Relaxed structures from a DFT study of these cases:
- C on Ga's site with added H near the interface of Si3N4 on the polar faces of GaN
- C on Ga's site near the interface of Si3N4 on the polar faces of GaN

They can include metastable forms and reference structures, such as a clean host or a free molecule. Learned potentials proposed many of the starting structures, and made any amorphous part.

A periodic cell (CGa74H21N146Si50, net moment 1 μB), relaxed in r2SCAN:
292
Lattice="11.4786 0 0 -0.4415 11.4701 0 -0.2932 -0.2245 23.9293" pbc="T T T"
H 7.26 10.305 0.02
N 10.163 1.235 0.446
N 0.037 6.634 0.54
N 9.187 4.41 0.685
N 1.69 0.437 0.847
N 6.997 1.969 0.806
N 3.843 2.717 0.84
N 0.766 3.572 0.836
N 6.136 4.985 0.768
N 2.172 8.861 0.842
N 10.544 9.641 0.791
N 4.31 11.089 0.778
N 3.062 5.781 0.874
N 8.309 7.361 0.93
N 5.269 8.081 0.906
N 7.423 10.406 1.011
Ga 8.742 2.505 1.257
Ga 9.236 10.978 1.325
Ga 0.407 1.685 1.364
Ga 5.695 3.177 1.416
Ga 10.954 4.88 1.422
Ga 4.756 6.265 1.429
Ga 1.785 7.033 1.373
Ga 10.14 7.844 1.354
Ga 0.846 10.188 1.398
Ga 6.535 0.274 1.452
Ga 3.379 0.903 1.457
Ga 2.587 4.09 1.472
Ga 7.851 5.566 1.466
Ga 3.921 9.341 1.505
Ga 7.004 8.619 1.567
N 0.359 1.752 3.343
N 8.799 2.516 3.278
N 10.967 4.842 3.346
N 10.109 7.855 3.318
N 9.222 10.946 3.304
N 6.538 0.2 3.407
N 3.479 0.955 3.408
N 5.657 3.271 3.377
N 2.57 4.012 3.418
N 7.877 5.559 3.389
N 4.815 6.325 3.403
N 1.692 7.097 3.361
N 3.912 9.368 3.426
N 0.821 10.13 3.371
N 7.007 8.619 3.472
Ga 1.685 0.46 3.996
Ga 10.094 1.245 3.999
Ga 7.015 2.002 3.964
Ga 3.902 2.743 4.035
Ga 0.8 3.52 4.011
Ga 9.212 4.279 3.998
Ga 6.106 5.039 4.037
Ga 3.021 5.818 4.001
Ga -0.052 6.611 4.03
Ga 8.356 7.343 4.03
Ga 2.122 8.867 4.041
Ga 10.535 9.657 3.984
Ga 7.46 10.431 4.023
Ga 5.237 8.092 4.077
Ga 4.347 11.164 4.065
N 7.006 1.994 5.935
N 10.534 9.663 5.939
N 1.689 0.471 5.966
N 10.094 1.234 5.96
N 3.901 2.757 5.985
N 0.8 3.53 5.972
N 9.213 4.291 5.956
N 6.119 5.048 5.983
N 3.01 5.825 5.972
N -0.074 6.597 5.979
N 8.351 7.355 5.973
N 5.24 8.106 6.016
N 2.128 8.879 5.994
N 7.458 10.414 5.978
N 4.343 11.167 6.008
Ga 6.563 0.213 6.607
Ga 3.447 0.977 6.63
Ga 0.379 1.743 6.634
Ga 8.762 2.5 6.591
Ga 5.675 3.252 6.598
Ga 2.573 4.035 6.61
Ga 10.975 4.811 6.623
Ga 7.887 5.574 6.595
Ga 4.777 6.311 6.615
Ga 1.69 7.096 6.634
Ga 10.106 7.905 6.62
Ga 7.021 8.625 6.616
Ga 3.897 9.378 6.626
Ga 0.808 10.168 6.643
Ga 9.224 10.922 6.629
N 8.752 2.505 8.538
N 5.669 3.25 8.548
N 7.883 5.6 8.547
N 6.552 0.194 8.567
N 3.453 0.982 8.582
N 0.389 1.745 8.604
N 2.571 4.034 8.568
N 10.978 4.829 8.592
N 4.767 6.301 8.563
N 1.659 7.098 8.599
N 10.115 7.962 8.562
N 7.033 8.61 8.582
N 3.9 9.356 8.566
N 0.824 10.173 8.601
N 9.223 10.924 8.575
Ga 9.188 4.296 9.144
Ga 10.085 1.237 9.208
Ga 6.989 1.983 9.191
Ga 3.896 2.767 9.22
Ga 0.827 3.528 9.248
Ga 6.116 5.033 9.16
Ga 2.984 5.817 9.212
Ga -0.134 6.656 9.212
Ga 8.41 7.37 9.193
Ga 5.248 8.087 9.156
Ga 2.127 8.884 9.232
Ga 7.466 10.41 9.197
Ga 4.32 11.149 9.179
Ga 1.713 0.461 9.304
Ga 10.56 9.721 9.396
N 10.051 1.288 11.136
N 9.156 4.311 11.065
N 6.103 5.002 11.107
N 5.315 8.042 11.089
N 4.286 11.094 11.114
N 6.972 1.955 11.159
N 3.893 2.791 11.176
N 0.82 3.54 11.239
N 2.918 5.849 11.157
N -0.371 6.721 11.206
N 8.624 7.316 11.181
N 2.147 8.852 11.183
N 7.464 10.396 11.16
N 1.768 0.481 11.286
N 10.622 9.934 11.305
Ga 6.492 0.138 11.71
Ga 8.748 2.543 11.712
Ga 10.911 4.809 11.666
Ga 7.841 5.565 11.739
Ga 4.751 6.269 11.704
Ga 7.1 8.594 11.711
Ga 3.952 9.277 11.747
Ga 0.348 1.705 11.849
Ga 5.661 3.224 11.782
Ga 1.568 7.122 11.814
C 9.945 7.39 11.826
Ga 3.522 0.99 11.856
Ga 2.581 4.074 11.927
Ga 9.185 11.003 11.859
Ga 0.897 10.134 11.996
N 9.951 7.63 13.265
H 0.191 1.529 13.389
N 6.099 -0.043 13.533
H 3.896 1.166 13.461
N 8.926 2.927 13.563
N 10.778 5.138 13.59
N 4.982 6.091 13.593
N 6.975 8.243 13.566
N 8.031 5.716 13.657
N 1.389 7.116 13.726
N 4.059 8.665 13.734
N 2.941 4.255 13.796
N 9.017 -0.007 13.945
N 5.575 3.137 13.853
H -0.04 4.469 14.021
N 1.58 9.802 13.958
H 6.544 3.375 14.096
Si 9.123 4.534 14.103
Si 8.378 7.367 14.071
H 4.263 9.604 14.115
Si -0.225 6.777 14.181
Si 5.485 7.59 14.179
Si 4.549 4.631 14.346
Si 5.543 1.298 14.529
H 0.445 2.63 14.455
Si 2.382 8.326 14.473
H 9.314 10.959 14.482
Si 6.95 11.176 14.609
Si 8.814 1.692 14.721
N 0.547 3.369 15.157
Si 0.909 10.584 15.246
N 7.219 1.364 15.261
Si 2.171 3.881 15.262
N 1.521 0.793 15.498
N 10.682 10.62 15.669
N 3.366 2.718 15.843
N 9.195 4.303 15.767
N 8.525 7.902 15.753
N 4.64 0.426 15.894
N 10.084 1.813 15.916
N -0.404 6.801 15.939
N 5.718 7.628 15.888
N 6.588 10.161 15.906
N 4.705 4.816 16.076
Si 10.609 3.433 16.178
N 2.818 8.023 16.155
Si -0.105 0.785 16.267
Si 3.017 1.156 16.28
H 9.053 5.1 16.374
N 1.95 5.245 16.376
Si 7.065 8.584 16.395
Si 9.811 7.591 16.855
Si 4.394 7.907 16.886
N 1.307 10.017 16.892
Si 5.272 10.847 16.902
H 6.406 2.032 17.034
Si 4.537 3.325 16.972
Si 0.495 5.754 17.112
Si 3.444 5.379 17.188
Si -0.345 10.186 17.292
N 4.265 9.551 17.522
N 11.077 4.212 17.599
Si 2.527 9.148 17.592
N 5.693 2.34 17.704
H 6.81 6.026 17.816
N 2.592 1.339 17.928
N 10.306 8.906 17.917
N -0.135 0.303 17.994
N 9.393 6.435 18.042
N 4.07 6.681 18.086
N 7.12 8.748 18.118
N 6.86 0.103 18.154
N 3.492 3.989 18.187
H 2.046 0.599 18.343
N 0.603 6.75 18.546
H 8.756 2.132 18.642
Si 7.931 5.98 18.769
Si 2.67 2.721 18.933
Si 7.384 10.346 18.856
Si 10.072 3.88 19.042
Si 5.926 1.262 19.135
N 9.658 2.198 19.109
N 8.364 4.42 19.322
Si 10.566 6.508 19.334
N 2.116 8.837 19.325
Si 10.373 0.675 19.41
N 8.987 10.663 19.489
Si 10.114 9.285 19.624
Si 6.511 8.113 19.692
Si 4.28 6.265 19.81
N 4.984 -0.07 19.941
Si 1.602 7.258 19.919
N 1.292 3.018 19.959
N 3.806 2.298 20.126
N 10.934 4.982 20.056
N 5.43 4.892 20.158
N 7.505 6.847 20.224
N 2.561 5.851 20.25
N 9.9 7.758 20.291
N 4.904 7.913 20.251
N 6.648 9.74 20.293
N 6.405 2.468 20.353
Si 7.121 4.034 20.427
N 2.148 0.309 20.509
Si 1.125 4.647 20.603
N -0.023 9.879 20.576
Si 1.726 10.053 20.574
Si 3.782 0.734 20.793
Si 4.901 3.359 20.751
Si 4.789 9.727 20.789
N 10.993 0.926 21.132
Si 1.134 1.59 21.054
H -0.384 10.69 21.095
N 0.704 7.36 21.543
Si 8.7 7.359 21.453
H 0.164 8.224 21.502
N 3.148 9.867 21.666
Si 7.268 10.082 21.899
N 8.371 0.273 22.141
N 7.368 4.297 22.168
N 0.775 4.825 22.313
N 8.213 8.734 22.302
N 4.527 3.629 22.413
N 9.552 6.021 22.354
N 5.54 10.138 22.389
H 7.569 0.809 22.496
N 4.085 0.931 22.471
Si 9.808 1.252 22.498
N 1.681 2.296 22.537
N 10.126 3.029 22.518
H 5.5 6.115 22.561
Si -0.159 6.236 22.642
Si 8.973 4.393 22.835
Si 5.793 4.719 22.945
Si 3.436 2.4 23.047
Si 0.387 3.35 23.043
Si 4.061 10.818 22.954
H 1.937 8.637 23.749
H 10.185 9.402 23.699
H 7.963 7.288 23.848
H 5.012 7.909 23.816

A periodic cell (CGa74H21N146Si50, net moment 1 μB), relaxed in r2SCAN:
292
Lattice="11.4786 0 0 -0.4415 11.4701 0 -0.2932 -0.2245 23.9293" pbc="T T T"
H 7.252 10.298 0.018
N 10.16 1.231 0.446
N 0.033 6.628 0.54
N 9.182 4.403 0.684
N 1.687 0.429 0.846
N 6.994 1.961 0.808
N 3.841 2.71 0.844
N 0.764 3.565 0.837
N 6.133 4.977 0.77
N 2.17 8.853 0.835
N 10.54 9.633 0.787
N 4.306 11.084 0.779
N 3.061 5.77 0.872
N 8.304 7.351 0.928
N 5.264 8.072 0.903
N 7.419 10.399 1.008
Ga 8.739 2.496 1.258
Ga 10.135 7.835 1.348
Ga 9.232 10.97 1.319
Ga 0.405 1.676 1.362
Ga 5.693 3.168 1.417
Ga 10.949 4.87 1.419
Ga 4.753 6.256 1.429
Ga 1.785 7.024 1.365
Ga 0.844 10.179 1.391
Ga 6.531 0.267 1.453
Ga 3.376 0.896 1.458
Ga 2.584 4.08 1.474
Ga 7.846 5.555 1.466
Ga 3.918 9.334 1.501
Ga 6.999 8.612 1.561
N 0.357 1.733 3.343
N 8.797 2.498 3.281
N 10.965 4.82 3.34
N 10.105 7.836 3.312
N 9.219 10.93 3.3
N 6.536 0.186 3.409
N 3.476 0.939 3.411
N 5.654 3.253 3.38
N 2.569 3.996 3.419
N 7.874 5.538 3.386
N 4.816 6.309 3.402
N 1.696 7.082 3.352
N 3.911 9.355 3.424
N 0.819 10.114 3.365
N 7.002 8.607 3.465
Ga 1.683 0.441 3.996
Ga 10.092 1.226 4.001
Ga 7.012 1.986 3.969
Ga 3.901 2.725 4.038
Ga 0.8 3.501 4.008
Ga 9.211 4.26 3.997
Ga 6.104 5.02 4.037
Ga 3.022 5.801 3.998
Ga -0.047 6.588 4.01
Ga 8.345 7.324 4.014
Ga 2.122 8.851 4.034
Ga 10.532 9.64 3.972
Ga 7.459 10.417 4.021
Ga 5.234 8.078 4.075
Ga 4.346 11.149 4.067
N 7.006 1.973 5.942
N 10.529 9.632 5.928
N 1.686 0.441 5.97
N 10.093 1.204 5.966
N 3.901 2.73 5.99
N 0.804 3.501 5.967
N 9.214 4.265 5.955
N 6.117 5.021 5.983
N 3.016 5.8 5.967
N -0.059 6.56 5.952
N 8.332 7.326 5.952
N 5.237 8.088 6.014
N 2.129 8.858 5.988
N 7.459 10.396 5.978
N 4.345 11.147 6.012
Ga 6.564 0.193 6.616
Ga 3.444 0.95 6.636
Ga 0.378 1.718 6.635
Ga 8.763 2.474 6.597
Ga 5.673 3.229 6.607
Ga 2.575 4.011 6.61
Ga 10.979 4.782 6.613
Ga 7.886 5.547 6.591
Ga 4.782 6.29 6.613
Ga 1.698 7.073 6.621
Ga 10.101 7.85 6.554
Ga 7.018 8.609 6.611
Ga 3.895 9.36 6.628
Ga 0.801 10.134 6.634
Ga 9.225 10.889 6.631
N 8.761 2.468 8.546
N 7.886 5.567 8.545
N 10.103 7.85 8.47
N 6.558 0.175 8.578
N 3.439 0.945 8.593
N 0.388 1.718 8.603
N 5.666 3.227 8.561
N 2.574 4.008 8.566
N 10.987 4.793 8.58
N 4.78 6.281 8.561
N 1.68 7.076 8.582
N 7.032 8.602 8.575
N 3.896 9.341 8.568
N 0.793 10.118 8.608
N 9.245 10.863 8.597
Ga 9.2 4.265 9.143
Ga 10.094 1.193 9.219
Ga 6.994 1.964 9.205
Ga 3.889 2.734 9.228
Ga 6.124 5.012 9.169
Ga 3 5.791 9.205
Ga -0.106 6.614 9.181
Ga 8.398 7.347 9.163
Ga 5.247 8.073 9.152
Ga 2.131 8.858 9.244
Ga 7.47 10.398 9.232
Ga 4.324 11.13 9.195
Ga 1.687 0.415 9.295
Ga 0.829 3.504 9.252
Ga 10.532 9.547 9.288
N 10.07 1.203 11.145
N 9.184 4.299 11.065
N 6.16 5.015 11.12
N 2.959 5.824 11.149
N 8.661 7.426 11.138
N 5.312 8.043 11.084
N 4.29 11.088 11.129
N 6.986 1.96 11.169
N 3.879 2.752 11.182
N 0.808 3.562 11.237
N -0.301 6.779 11.164
N 2.15 8.846 11.194
N 7.484 10.418 11.194
N 1.667 0.375 11.27
N 10.491 9.178 11.271
Ga 6.497 0.151 11.744
Ga 8.776 2.51 11.728
Ga 10.916 4.876 11.66
Ga 7.922 5.619 11.721
Ga 4.785 6.265 11.704
C 10.087 7.804 11.709
Ga 7.089 8.619 11.694
Ga 5.662 3.221 11.779
Ga 1.62 7.097 11.799
Ga 3.95 9.276 11.753
Ga 3.458 0.931 11.869
Ga 0.334 1.699 11.864
Ga 2.586 4.058 11.928
Ga 9.264 10.899 11.997
Ga 0.81 10.025 12.068
N 10.002 7.756 13.25
H 3.711 1.115 13.448
H 0.241 1.63 13.406
N 6.081 0.039 13.57
N 8.918 2.949 13.577
N 10.785 5.185 13.583
N 8.083 5.781 13.636
N 4.998 6.105 13.597
N 6.976 8.274 13.553
N 1.417 7.116 13.714
N 4.066 8.681 13.741
N 2.938 4.278 13.796
N 5.553 3.153 13.854
H -0.024 4.525 14.015
Si 8.411 7.442 14.033
N 1.56 9.783 13.985
N 8.965 0.057 14.069
H 6.526 3.389 14.085
Si 9.135 4.566 14.094
H 4.267 9.619 14.124
Si -0.211 6.833 14.154
Si 5.498 7.608 14.18
H 0.432 2.672 14.444
Si 4.542 4.654 14.35
Si 2.393 8.325 14.483
Si 5.551 1.36 14.592
H 9.273 11.009 14.569
Si 6.917 11.237 14.668
Si 8.791 1.737 14.775
N 0.541 3.405 15.155
N 7.186 1.435 15.333
Si 2.166 3.904 15.262
Si 0.89 10.598 15.256
N 1.506 0.808 15.506
N 8.531 7.946 15.736
N 10.669 10.642 15.692
N 3.359 2.735 15.845
N 9.197 4.339 15.759
N 4.622 0.449 15.917
N -0.405 6.838 15.921
N 5.721 7.645 15.891
N 6.55 10.182 15.923
N 10.08 1.852 15.951
N 4.697 4.832 16.081
Si 10.61 3.469 16.179
N 2.82 8.031 16.164
Si -0.115 0.808 16.284
Si 3.001 1.175 16.288
H 9.05 5.135 16.366
N 1.947 5.269 16.375
Si 7.064 8.609 16.392
Si 9.81 7.622 16.845
Si 4.397 7.92 16.893
N 1.303 10.034 16.901
Si 5.248 10.862 16.925
Si 4.526 3.342 16.982
H 6.399 2.06 17.052
Si 0.49 5.783 17.102
Si 3.436 5.398 17.193
Si -0.347 10.208 17.309
N 4.254 9.56 17.539
N 11.074 4.243 17.6
Si 2.518 9.156 17.598
N 5.681 2.361 17.721
H 6.804 6.04 17.811
N 2.575 1.361 17.934
N 10.304 8.924 17.925
N -0.135 0.323 18.011
N 9.387 6.459 18.029
N 4.071 6.694 18.091
N 7.12 8.764 18.117
N 6.85 0.119 18.166
N 3.478 4.008 18.192
H 2.028 0.622 18.348
N 0.598 6.771 18.542
H 8.755 2.151 18.649
Si 7.928 5.997 18.76
Si 2.66 2.738 18.94
Si 7.379 10.362 18.86
Si 10.069 3.898 19.043
Si 5.918 1.277 19.145
N 9.655 2.217 19.12
N 8.359 4.438 19.317
Si 10.56 6.527 19.325
N 2.109 8.847 19.332
Si 10.367 0.691 19.42
N 8.98 10.678 19.495
Si 10.107 9.299 19.631
Si 6.508 8.124 19.69
Si 4.275 6.277 19.814
N 4.977 -0.059 19.946
Si 1.595 7.269 19.922
N 1.282 3.03 19.965
N 3.799 2.31 20.131
N 10.929 5.003 20.056
N 5.423 4.903 20.163
N 7.5 6.857 20.219
N 2.554 5.863 20.253
N 9.893 7.768 20.291
N 4.901 7.924 20.254
N 6.642 9.75 20.294
N 6.402 2.481 20.36
Si 7.115 4.051 20.424
N 2.142 0.318 20.512
Si 1.117 4.66 20.605
N -0.029 9.887 20.587
Si 1.719 10.061 20.58
Si 3.776 0.744 20.795
Si 4.896 3.369 20.756
Si 4.783 9.735 20.791
N 10.989 0.934 21.138
Si 1.13 1.598 21.057
H -0.389 10.7 21.104
N 0.697 7.367 21.548
Si 8.694 7.365 21.451
H 0.156 8.232 21.508
N 3.142 9.872 21.67
Si 7.263 10.089 21.9
N 8.366 0.28 22.144
N 7.364 4.306 22.168
N 0.769 4.829 22.315
N 8.207 8.74 22.303
N 4.522 3.634 22.418
N 9.544 6.026 22.355
N 5.535 10.144 22.391
H 7.565 0.814 22.502
N 4.081 0.935 22.473
Si 9.804 1.256 22.501
N 1.678 2.301 22.539
N 10.122 3.033 22.52
H 5.496 6.119 22.571
Si -0.166 6.239 22.641
Si 8.969 4.395 22.835
Si 5.789 4.72 22.949
Si 3.432 2.402 23.05
Si 0.383 3.353 23.043
Si 4.056 10.821 22.955
H 1.937 8.63 23.742
H 10.179 9.394 23.695
H 7.957 7.273 23.846
H 5.005 7.897 23.812

A periodic cell (CGa74H21N146Si50, charge -1), relaxed in r2SCAN:
292
Lattice="11.4786 0 0 -0.4415 11.4701 0 -0.2932 -0.2245 23.9293" pbc="T T T"
H 7.258 10.303 0.014
N 10.167 1.232 0.431
N 0.04 6.637 0.528
N 9.186 4.412 0.675
N 1.691 0.436 0.834
N 6.995 1.969 0.79
N 3.841 2.718 0.834
N 0.765 3.572 0.829
N 6.137 4.984 0.762
N 2.173 8.862 0.835
N 10.545 9.641 0.783
N 4.309 11.088 0.772
N 3.063 5.782 0.861
N 8.309 7.363 0.922
N 5.269 8.081 0.899
N 7.423 10.406 1.004
Ga 8.741 2.502 1.256
Ga 9.238 10.979 1.323
Ga 0.406 1.682 1.361
Ga 5.697 3.174 1.415
Ga 10.952 4.881 1.42
Ga 4.755 6.265 1.428
Ga 1.787 7.034 1.37
Ga 10.142 7.845 1.352
Ga 0.846 10.189 1.395
Ga 6.537 0.277 1.452
Ga 3.377 0.903 1.457
Ga 2.586 4.093 1.47
Ga 7.852 5.568 1.464
Ga 3.922 9.341 1.503
Ga 7.004 8.619 1.566
N 0.359 1.751 3.337
N 8.798 2.517 3.271
N 10.967 4.843 3.341
N 10.11 7.856 3.314
N 9.222 10.947 3.299
N 6.537 0.202 3.404
N 3.479 0.956 3.404
N 5.657 3.271 3.372
N 2.569 4.013 3.412
N 7.877 5.561 3.384
N 4.815 6.325 3.398
N 1.693 7.098 3.355
N 3.913 9.369 3.422
N 0.821 10.132 3.366
N 7.006 8.62 3.468
Ga 1.685 0.46 3.997
Ga 10.093 1.247 3.996
Ga 7.016 2.003 3.968
Ga 3.902 2.744 4.033
Ga 0.8 3.52 4.011
Ga 9.212 4.279 3.998
Ga 6.107 5.039 4.036
Ga 3.021 5.818 4.001
Ga -0.052 6.611 4.026
Ga 8.357 7.345 4.029
Ga 2.123 8.868 4.04
Ga 10.535 9.658 3.984
Ga 7.462 10.433 4.024
Ga 5.237 8.093 4.076
Ga 4.347 11.165 4.064
N 7.007 1.995 5.937
N 10.536 9.664 5.94
N 1.691 0.473 5.966
N 10.094 1.235 5.959
N 3.903 2.758 5.983
N 0.803 3.53 5.971
N 9.214 4.292 5.957
N 6.119 5.049 5.982
N 3.011 5.825 5.97
N -0.071 6.597 5.976
N 8.351 7.356 5.972
N 5.241 8.108 6.015
N 2.13 8.88 5.994
N 7.459 10.414 5.98
N 4.344 11.168 6.007
Ga 6.564 0.215 6.608
Ga 3.447 0.979 6.63
Ga 0.379 1.744 6.634
Ga 8.764 2.502 6.591
Ga 5.676 3.254 6.599
Ga 2.575 4.036 6.611
Ga 10.976 4.812 6.623
Ga 7.889 5.574 6.596
Ga 4.777 6.314 6.614
Ga 1.691 7.097 6.633
Ga 10.108 7.905 6.614
Ga 7.022 8.626 6.616
Ga 3.898 9.379 6.626
Ga 0.809 10.17 6.644
Ga 9.226 10.924 6.629
N 8.753 2.506 8.543
N 6.553 0.196 8.57
N 3.453 0.986 8.587
N 0.389 1.748 8.609
N 5.67 3.254 8.552
N 2.573 4.036 8.572
N 10.979 4.833 8.601
N 7.884 5.603 8.554
N 4.765 6.307 8.564
N 1.659 7.101 8.605
N 10.114 7.963 8.559
N 7.035 8.611 8.589
N 3.901 9.36 8.571
N 0.825 10.176 8.608
N 9.226 10.925 8.581
Ga 9.189 4.296 9.142
Ga 10.088 1.24 9.208
Ga 6.989 1.985 9.194
Ga 3.899 2.769 9.223
Ga 6.114 5.039 9.161
Ga 2.985 5.819 9.213
Ga -0.134 6.66 9.208
Ga 8.412 7.371 9.187
Ga 5.248 8.09 9.159
Ga 2.128 8.886 9.234
Ga 7.467 10.413 9.196
Ga 4.322 11.154 9.178
Ga 1.713 0.466 9.305
Ga 0.83 3.53 9.25
Ga 10.561 9.719 9.393
N 10.055 1.285 11.143
N 9.161 4.32 11.07
N 6.102 5.007 11.111
N 5.315 8.046 11.097
N 4.286 11.099 11.119
N 6.979 1.957 11.166
N 3.896 2.787 11.186
N 0.827 3.542 11.247
N 2.92 5.846 11.162
N -0.398 6.758 11.225
N 8.668 7.36 11.193
N 2.147 8.853 11.189
N 7.465 10.396 11.163
N 1.766 0.479 11.304
N 10.615 9.905 11.316
Ga 6.495 0.14 11.711
Ga 8.751 2.544 11.714
Ga 10.917 4.806 11.663
Ga 7.837 5.568 11.734
Ga 4.753 6.271 11.704
Ga 7.091 8.603 11.717
Ga 3.952 9.284 11.749
Ga 3.525 0.99 11.847
Ga 5.667 3.228 11.786
Ga 1.581 7.123 11.817
Ga 0.348 1.709 11.857
Ga 2.588 4.072 11.929
C 9.939 7.356 11.852
Ga 9.187 10.998 11.854
Ga 0.894 10.132 11.994
N 9.951 7.61 13.25
H 0.177 1.545 13.4
N 6.095 -0.06 13.534
H 3.964 1.192 13.495
N 8.928 2.931 13.569
N 10.782 5.14 13.593
N 4.981 6.096 13.599
N 6.97 8.246 13.574
N 8.04 5.724 13.658
N 1.397 7.116 13.734
N 4.059 8.665 13.749
N 2.942 4.257 13.802
N 5.575 3.148 13.858
N 9.007 0.001 13.961
H -0.037 4.467 14.018
N 1.582 9.796 13.971
H 6.543 3.376 14.107
Si 9.125 4.536 14.106
Si 8.365 7.37 14.078
H 4.266 9.607 14.119
Si -0.207 6.768 14.188
Si 5.48 7.592 14.185
Si 4.552 4.631 14.345
Si 5.497 1.288 14.502
H 0.441 2.629 14.453
Si 2.388 8.329 14.483
H 9.305 10.965 14.491
Si 6.94 11.188 14.616
Si 8.799 1.695 14.726
N 0.547 3.367 15.16
N 7.198 1.371 15.255
Si 2.172 3.878 15.264
Si 0.911 10.582 15.252
N 1.517 0.792 15.499
N 10.683 10.616 15.672
N 3.364 2.712 15.846
N 9.196 4.308 15.77
N 8.53 7.911 15.752
N 4.627 0.411 15.9
N 10.077 1.814 15.921
N -0.403 6.803 15.941
N 5.721 7.626 15.896
N 6.582 10.163 15.91
N 4.705 4.815 16.078
Si 10.608 3.432 16.178
N 2.818 8.019 16.167
Si -0.11 0.785 16.264
Si 3.014 1.151 16.284
H 9.062 5.106 16.377
N 1.95 5.243 16.379
Si 7.064 8.59 16.396
Si 9.814 7.595 16.856
Si 4.396 7.904 16.893
N 1.31 10.022 16.901
Si 5.266 10.846 16.904
H 6.395 2.02 17.018
Si 4.537 3.322 16.968
Si 0.496 5.751 17.115
Si 3.446 5.377 17.189
Si -0.342 10.19 17.296
N 4.267 9.546 17.532
N 11.076 4.212 17.598
Si 2.528 9.146 17.597
N 5.692 2.334 17.698
H 6.812 6.027 17.811
N 2.586 1.339 17.93
N 10.309 8.907 17.918
N -0.137 0.306 17.992
N 9.393 6.437 18.04
N 4.073 6.677 18.088
N 7.124 8.748 18.118
N 6.861 0.103 18.153
N 3.494 3.986 18.185
H 2.04 0.6 18.347
N 0.603 6.749 18.545
H 8.755 2.133 18.633
Si 7.93 5.981 18.766
Si 2.669 2.721 18.931
Si 7.384 10.347 18.855
Si 10.069 3.88 19.04
Si 5.926 1.262 19.131
N 9.654 2.199 19.104
N 8.362 4.421 19.317
Si 10.566 6.509 19.334
N 2.115 8.834 19.326
Si 10.373 0.678 19.409
N 8.986 10.664 19.486
Si 10.113 9.287 19.626
Si 6.512 8.113 19.692
Si 4.282 6.264 19.811
N 4.982 -0.068 19.935
Si 1.603 7.256 19.92
N 1.29 3.019 19.952
N 3.805 2.298 20.123
N 10.933 4.982 20.052
N 5.43 4.891 20.151
N 2.562 5.849 20.248
N 7.505 6.847 20.22
N 6.405 2.469 20.346
N 9.898 7.759 20.288
N 4.905 7.912 20.25
N 6.646 9.741 20.29
Si 7.12 4.035 20.424
N 2.147 0.309 20.505
Si 1.123 4.646 20.602
N -0.023 9.879 20.575
Si 1.726 10.053 20.574
Si 4.901 3.358 20.748
Si 3.782 0.733 20.79
Si 4.788 9.73 20.787
Si 1.134 1.59 21.049
N 10.994 0.926 21.121
H -0.383 10.694 21.091
N 0.705 7.358 21.535
Si 8.7 7.358 21.452
H 0.167 8.223 21.498
N 3.148 9.869 21.661
Si 7.267 10.086 21.897
N 8.37 0.275 22.131
N 7.368 4.297 22.16
N 0.774 4.824 22.307
N 9.552 6.02 22.345
N 8.211 8.736 22.292
N 4.527 3.629 22.407
N 5.538 10.141 22.382
H 7.573 0.808 22.502
N 4.086 0.932 22.465
Si 9.812 1.249 22.5
N 1.681 2.298 22.528
N 10.126 3.03 22.506
H 5.5 6.111 22.552
Si -0.158 6.236 22.641
Si 8.973 4.391 22.831
Si 5.793 4.716 22.945
Si 3.435 2.4 23.044
Si 0.384 3.349 23.039
Si 4.061 10.82 22.954
H 1.939 8.639 23.742
H 10.19 9.405 23.691
H 7.961 7.289 23.84
H 5.012 7.908 23.808
